First-principles data

Calculations on orthorhombic CdHgSeTe (Pmn21) with Stillinger-Weber (force field) (remark: without LO-TO splitting) yield an ω_max(Γ) of 244 1/cm.

With MACE-MPA-0 (machine-learned potential), we obtain for monoclinic Pd3Ag5 (P2/m) (remark: without LO-TO splitting) an ω_max(Γ) of 168 1/cm.

Calculations on rock-salt yttrium monoselenide with WC (remark: without LO-TO splitting) yield an ω_max(Γ) of 213 1/cm.

Calculations on trigonal Zn4Cd2S3Se3 (P3m1) with Stillinger-Weber (force field) (remark: without LO-TO splitting) yield an ω_max(Γ) of 432 1/cm.